DFT results

r2SCAN+rVV10 gives the reaction [C4H10O3Si]H* + HfCp(NMe2)3 → [C4H10O3Si]Hf(C5H5)(NMe2)2* + HNMe2 (HfCp(NMe2)3 = (cyclopentadienyl)tris(dimethylamido)hafnium) at a full inhibitor layer of butyltrihydroxysilane (bound by Si(nBu)(OH)3 + NH2* → SiC4H11O3* + NH3; 3.4 per nm²) on a-Si3N4 surface bearing 4.3 NH2 groups and 4.3 NH groups per nm² (1.16 nm² supercell) (remark: not checked against measurements; an unconfirmed saddle; its edge-sharing tetrahedra may be unusually reactive; one patch of a glass that a learned potential made; the slab has a lower form) an ETS relative to the separated reactants of -0.13 eV and an Ea from the adsorbed state of 0.60 eV. r2SCAN on r2SCAN+rVV10 geometries predicts that a freestanding (001)-oriented HfO2 thin film 6 cation layers thick, cut from the ferroelectric orthorhombic Pca2_1 phase (polar axis c, 1×2 cell, with 2 × (OH⁻ added on the positive face and H⁺ added on the negative face), doped with 1 La for Hf and 1 interstitial H per 52 Å² cell, dopants in the outermost cation layer at the polarization's positive face) (remark: not checked against measurements; includes a lasting rearrangement of the host) has an energy of solution of hexagonal La2O3 with uptake of H2O and formation of monoclinic HfO2 of -1.917 eV per La. r2SCAN+rVV10//rev-vdW-DF2 gives the reaction AlH(CH3)2* → AlH(CH3)* + CH3* on Al/Ni-terminated NiAl(110) precovered with 8.5 CO per nm² (surface cell area 0.94 nm²) (remark: the same calculation in rev-vdW-DF2 missed its lab check on clean surfaces' barriers; the layer rearranges into a higher form than its reference, and a lower one may exist) a reverse Ea relative to isolated adsorbed products of 0.19 eV. HSE06 on r2SCAN geometries gives an O atom (bonded to 2 In, 1 Ga and 1 Zn; 2.92 Å from the defect) at an O vacancy holding one H (charge +1; as H on metal; the missing O was bonded to 1 In, 1 Ga and 1 Zn; nearest metals Ga at 1.9 Å, Zn at 2.3 Å, In at 2.6 Å, Zn at 3.0 Å and In at 3.5 Å) in amorphous indium gallium zinc oxide with an atomic ratio of In:Ga:Zn = 4:2:3 (remark: such values missed their lab check; a learned potential made the glass; the sign means little, as η is near 1) a nuclear quadrupole coupling constant C_Q of ¹⁷O of 1.90 MHz. r2SCAN+rVV10 gives wurtzite Al0.75Sc0.25N with B on 8.33% of the cation sites ((0001) film at +2% biaxial strain, one quasi-random Al32Sc12B4N48 cell) a mean Born effective charge of Al, ⊥ c of 2.62 e, a mean Born effective charge of aluminum parallel to the c axis of 2.80 e, a mean Born effective charge of B, ⊥ c of 2.16 e, a mean Born effective charge of boron parallel to the c axis of 2.63 e, a mean Born effective charge of Sc, ⊥ c of 3.02 e and a mean Born effective charge of scandium parallel to the c axis of 3.32 e. ωB97X-D3(BJ) gives gaseous GeCl3(OtBu)⁻ (doublet, anion of: (tert-butoxy)trichlorogermane) a Hirshfeld charge of the germanium atom of 0.30 e, a lowest Hirshfeld partial charge on any Cl atom of -0.36 e, a most positive Hirshfeld charge on a single Cl atom of -0.26 e, a sum of Hirshfeld atomic charges over the tert-butoxido ligand of -0.33 e, a Ge Hirshfeld spin population of 0.42 and a lowest Hirshfeld spin population on a single Cl atom of 0.08. DFT-r2SCAN gives O at a substitutional site (O_Si) in silicon-I (charge q = 0, off-site relaxation of O, quasi-interstitial beside the vacant site) a smallest eigenvalue of the on-site force-constant matrix of O of 2.7 eV/Å², an on-site force constant of O along the intermediate principal axis of 5.1 eV/Å² and a largest eigenvalue of the on-site force-constant matrix of O of 34.3 eV/Å². rev-vdW-DF2 predicts that Ti(N(CH3)2)(NH)* on N–Ti-terminated TiN(100) has a nearest-neighbour Ti_ads–N_surf distance of 1.89 angstrom, a d_min(Ti_ads-Ti_surf) of 2.84 angstrom, a nearest-neighbour N_ads–Ti_surf distance of 2.06 angstrom, a longest Ti-N bond length in the adsorbate of 2.10 angstrom and a C-N bond length of the adsorbed species of 1.47 angstrom. rev-vdW-DF2 gives the reaction Al(C2H5)3* → Al(C2H5)2* + C2H5* on Al/Co-terminated CoAl(110) (remark: this method puts whole depositions too far uphill) a reaction energy with each species adsorbed separately of -0.58 eV. scalar-relativistic CCSD(T) predicts that the isolated neutral Sc–Fe diatomic system (most stable electronic state found, E = 0 for the dissociated atoms) (remark: not checked against measurements; less sure, as one determinant describes the pair poorly) has an interaction energy ΔE_int at 1.5 Å of 2.142 eV, an interaction energy ΔE_int at 1.6 Å of 0.648 eV and an interaction energy ΔE_int at 1.8 Å of 0.471 eV. HSE06 on r2SCAN geometries gives an In atom (bonded to 4 O and 1 H; to 5 O without the defect; 1.96 Å from the defect) at an O vacancy holding one H (charge +1; as H on metal; the missing O was bonded to 3 In; nearest metals In at 2.0 Å, In at 2.1 Å, In at 2.5 Å, Ga at 3.2 Å and In at 3.5 Å) in amorphous oxide of In and Ga in the atomic ratio 1:1 (remark: such values missed their lab check, which had only other elements; a learned potential made the glass; the sign means little, as η is near 1) a quadrupole coupling constant C_Q of ¹¹⁵In of 272 MHz. r2SCAN+rVV10 gives one He atom in silicon oxycarbide (amorphous, 9 at% C, 0 at% H, model formula Si42C10O64) (min.-energy site, 1 cell, d(center–nearest atom) = 3.01 Å in pristine glass, min. contact d(He···O) = 3.01 Å) (remark: not checked against measurements; the glass is a bond-switching model) an insertion energy (from the gas phase, negative when bound) of -0.04 eV and a ZPE correction to the solution energy of 0.02 eV.